Computed values

dication [Mn(C2H8N2)(H2O)4]²⁺ in water, octahedral, sextet, ligand bound by 2 amine N; ligand, in any protonation state: ethylenediamine
functional: ωB97M-V/SMD//B3LYP-D4 with no outer waters
Mn partial atomic charge (IAO): 1.44 e
intrinsic atomic orbital charge on the ethylenediamine ligand: 0.23 e
average net charge per water ligand from IAO population analysis: 0.08 e
charge of the most positive hydrogen atom in the intrinsic atomic orbital basis: 0.433 e
spin density condensed to the manganese atom: 4.81

atomic N on the Ni/Si-terminated NiSi(111) surface, axes b < a < c, the most weakly bound atom of an adsorbed layer of 5.2 N atoms/nm² (4 per cell), with the others left on the surface, most stable site
functional: rev-vdW-DF2
remark: the layer reconstructs the surface, and other reconstructions may be lower
greatest distance moved by a host atom under the combined influence of the cell's N atoms: 1.74 Å
host-lattice strain energy per cell due to all N atoms: 2.30 eV

unsupported (110) nanosheet comprising 6 cationic layers of t-ZrO2 (P42/nmc), top and bottom surfaces each with 1 HF added per 26 Å², Miller indices of the 3.6 × 3.6 × 5.2 Å cell
functional: HSE06 on r2SCAN+rVV10 geometries
remark: this method missed its lab check; it may have no barrier to the lower form; sensitive to the arrangement of H; only metastable; the k-mesh can miss a band edge
ionisation energy from the bulk band edge (mean of both faces): 8.81 eV

NHNH(a) → NHN(a) + H(a) on the Rh(211) facet
functional: optB88-vdW//rev-vdW-DF2
remark: not checked against measurements
reaction energy with each species adsorbed separately: -0.26 eV

the gas-phase ion-pair formation e⁻ + Sb(SH)2 → Sb(SH)⁺ + SH⁻ + e⁻
functional: PBE0-D3(BJ)//ωB97X-D3(BJ)
remark: not checked against measurements
0 K thermochemical threshold energy: 8.20 eV

tetragonal P4mm KNbO3(001) slab between two Ru-terminated RuAl(001) contacts held at the same potential, film: 17 cation layers, termination: NbO2, electrodes: RuAl (CsCl prototype) strained to the film, model: abrupt single-domain, layer order: interface to interface in the direction of P
functional: r2SCAN+rVV10
remark: not checked against measurements; the electrode is strained by up to 5.8%
layer-resolved out-of-plane cation–anion polar shift (cation layer 7): 0.11 Å
layer-resolved out-of-plane cation–anion polar shift (cation layer 8): 0.06 Å
layer-resolved out-of-plane cation–anion polar shift (cation layer 9): 0.11 Å
layer-resolved out-of-plane cation–anion polar shift (cation layer 10): 0.06 Å
layer-resolved out-of-plane cation–anion polar shift (cation layer 11): 0.11 Å
layer-resolved out-of-plane cation–anion polar shift (cation layer 12): 0.06 Å

electron-induced cleavage of a free Ir(CO)3(NO) molecule into neutral Ir(CO)2(NO), the CO⁺ fragment ion and 2 outgoing electrons
functional: PBE0-D3(BJ)//ωB97X-D3(BJ)
remark: not checked against measurements
0 K thermochemical threshold energy: 15.46 eV

amorphous In-Zn oxide (In:Zn = 1:3), O atom (neighbours In at 2.11 Å (which has 5 O), In at 2.16 Å (6 O), In at 2.23 Å (6 O), Zn at 2.26 Å (4 O), Zn at 2.34 Å (5 O); 2.33 Å from the defect) at interstitial H (charge -1; as H on metal; nearest metals Zn at 1.7 Å, Zn at 1.7 Å, In at 2.6 Å, Zn at 2.8 Å and Zn at 3.0 Å)
functional: LAK ΔSCF on r2SCAN geometries
remark: not checked against measurements; a learned potential made the glass; usually not the lowest form at this charge; includes a lasting rearrangement of the glass; without the cell's charged background, about 0.2 eV higher per unit of positive charge
O 1s binding energy relative to the average for oxygen in the defect-free film: -0.53 eV

wurtzite BeO, lithium dopant on a beryllium site (LiBe), charge-state-specific ground-state geometry
functional: DD-r2SCAN
remark: not checked against measurements
P_min (q = 0), lowest principal value of the elastic dipole tensor P_ij (P > 0 for expansion): 4.3 eV
P_2 (q = 0), elastic dipole tensor eigenvalue with P_1 ≤ P_2 ≤ P_3 (positive for expansion): 10.7 eV
P_1 in the 0 charge state (elastic dipole principal values ordered P_1 ≥ P_2 ≥ P_3, positive for dilatation of the crystal): 10.7 eV

gallium-doped Hf0.5Zr0.5O2 in the polar Pca2_1 phase, Ga on 6.25% of cation sites with compensating V_O on 1.56% of O sites, (111) thin film, in-plane biaxial strain -1%, one Hf15Zr15Ga2O63 quasirandom supercell, homogeneous ferroelectric switching along the polar/spacer layer-exchange path
functional: r2SCAN+rVV10
average anion displacement relative to the cations: 0.471 Å
path-averaged dynamical charge of the anion: -1.96 e

Ar–Xe pair (neutral atoms, isolated), head-on impact, CM-frame energies, lowest electronic state obtained
functional: scalar-relativistic r2SCAN
remark: this method missed its lab check on noble gases' repulsion below 80 eV
classical turning point at 1 eV: 2.714 Å
classical turning point at 3 eV: 2.368 Å
classical turning point at 10 eV: 1.959 Å
classical turning point at 30 eV: 1.566 Å
classical turning point at 100 eV: 1.185 Å
classical turning point at 300 eV: 0.873 Å

polar orthorhombic (Pca21) HfO2 with Al on 6.25% of the cation sites and F on 3.12% of the anion sites, zero pressure, single Hf30Al2O62F2 SQS realization, uniform (no nucleation or domain walls) switching through the tetragonal phase
functional: PBEsol
remark: the same calculation in r2SCAN+rVV10 missed its lab check; the tetragonal structure is distorted; real films switch at far lower fields
forward intrinsic coercive field (maximum-slope estimate from the switching path): 15.4 MV/cm
intrinsic coercive field from the maximum slope of the switching path, backward: 16.4 MV/cm

wurtzite AlN:Ca (18.8% of cation sites) with compensating N vacancies (6.25% of N sites), stress-free, Al39Ca9N45 SQS supercell, one configuration, monodomain
functional: r2SCAN+rVV10
remark: this method missed its lab check
piezoelectric tensor component d33: 8.9 pm/V
piezoelectric tensor component d31: -3.6 pm/V
piezoelectric tensor component d15: -3.6 pm/V
substrate-clamped piezoelectric response d33,f along c: 5.73 pm/V

the product complex of the gas-phase abstraction RuCl2(CO)3 + SiH3 → RuCl(CO)3 + SiH3Cl, doublet
functional: PBE0-D3(BJ)//ωB97X-D3(BJ)
remark: not checked against measurements
H_rel (298 K, separated reactants as zero): -191.2 kJ/mol

Al–Au pair (neutral atoms, isolated), CM-frame energies, classical scattering off the repulsive wall of the lowest electronic state found
functional: scalar-relativistic CCSD(T)
remark: not checked against measurements
momentum-transport cross section for collisions at 100 eV: 4.00 Å²
momentum-transport cross section for collisions at 300 eV: 2.48 Å²

a-InGaZnO4 at a low density of 5.53 g/cm³, O atom (bonded to 3 Ga; 3.96 Å from the defect) at interstitial H (charge -1; as a hydroxyl; nearest metals Zn at 2.4 Å, Zn at 2.6 Å, In at 2.8 Å, Zn at 3.2 Å and In at 3.3 Å)
functional: r²SCAN
remark: not checked against measurements; a learned potential made the glass; metals trap two of the electrons, and in HSE06 such forms are almost never as stable as charge +1; without the cell's charged background, about 0.2 eV higher per unit of positive charge; with the core hole its sign may differ
O 1s BE shift (initial state only) vs. mean O BE of the defect-free film: 0.35 eV
initial-state O 1s core-level shift (CLS) from the same atom's binding energy in the pristine structure: 0.15 eV